Calculated properties

With r2SCAN+rVV10, we obtain for C₁₅H₁₅NO₄ (P1̄) a number of 2p electrons per nitrogen atom in filled states of 3.6 and a band center ε_2p − E_VBM of occupied N states of -4.45 eV.

Calculations on Tl₆Fe₃Br₁₄ (P1) with r2SCAN+U+rVV10 yield a number of 6s electrons per thallium atom in filled states of 2.0, a band center ε_6s − E_VBM of occupied Tl states of -3.47 eV, a number of 6p electrons per thallium atom in filled states of 0.9, a number of 3d electrons per iron atom in filled states of 6.0, a band center ε_3d − E_VBM of occupied Fe states of -5.29 eV and a number of 4p electrons per bromine atom in filled states of 5.4.